crystal, symmetry, method, result
YCuSn2, P4/nmm, DFT (r2SCAN), imaginary part of the interband dielectric function at 3 eV 14; imaginary part of the interband dielectric function at 5 eV 7.3
Sc2WC3, Pbam, DFT (r2SCAN), imaginary part of the interband dielectric function at 3 eV 10; imaginary part of the interband dielectric function at 5 eV 8.7
Mg3Pd2Hg3, P-62m, DFT (r2SCAN), imaginary part of the interband dielectric function at 0.5 eV 80; imaginary part of the interband dielectric function at 0.75 eV 88; imaginary part of the interband dielectric function at 1 eV 77; imaginary part of the interband dielectric function at 1.25 eV 40; imaginary part of the interband dielectric function at 1.5 eV 29; imaginary part of the interband dielectric function at 2 eV 13
Sr4Mg3Rh2, C2/m, DFT (r2SCAN), imaginary part of the interband dielectric function at 3 eV 7.0; imaginary part of the interband dielectric function at 5 eV 2.4
Mg2IrBi, P4/mmm, DFT (r2SCAN), imaginary part of the interband dielectric function at 3 eV 9.0; imaginary part of the interband dielectric function at 5 eV 7.8
Mo2Pd6Ag, P-6m2, DFT (r2SCAN), imaginary part of the interband dielectric function at 3 eV 16; imaginary part of the interband dielectric function at 5 eV 7.4
YMg2Ag2Sn2, R-3m, DFT (r2SCAN), imaginary part of the interband dielectric function at 0.5 eV 7.6; imaginary part of the interband dielectric function at 0.75 eV 6.4; imaginary part of the interband dielectric function at 1 eV 10; imaginary part of the interband dielectric function at 1.25 eV 15; imaginary part of the interband dielectric function at 1.5 eV 21; imaginary part of the interband dielectric function at 2 eV 23
Sc2HfCo2, C2/c, DFT (r2SCAN), imaginary part of the interband dielectric function at 3 eV 16; imaginary part of the interband dielectric function at 5 eV 7.9
Hf2Mo2C3, C2/m, DFT (r2SCAN), imaginary part of the interband dielectric function at 3 eV 14; imaginary part of the interband dielectric function at 5 eV 12
Rh6Ga5Ge, Cmmm, DFT (r2SCAN), imaginary part of the interband dielectric function at 3 eV 13; imaginary part of the interband dielectric function at 5 eV 5.2
LaMg3Zn, P21/m, DFT (r2SCAN), imaginary part of the interband dielectric function at 3 eV 9.4; imaginary part of the interband dielectric function at 5 eV 2.9
Mo2CoRh, Pmmm, DFT (r2SCAN), imaginary part of the interband dielectric function at 3 eV 25; imaginary part of the interband dielectric function at 5 eV 11